Within HSE06 ΔSCF on r²SCAN+rVV10 geometries, a surface Hf atom (bonded to 5 O and H, and to C of the adsorbate; 0.8 Å below the adsorbate-free surface's top heavy atom) beside intact adsorbed GaMe3 on bare monoclinic HfO2(001) (coverage 0.95 per nm²) (remark: its lab check passed, but had no case like this; the surface is metastable, as it has a lower form; less sure for a transition metal in a compound) is found to have a Hf 4f7/2 BE shift from the substrate signal of 0.04 eV.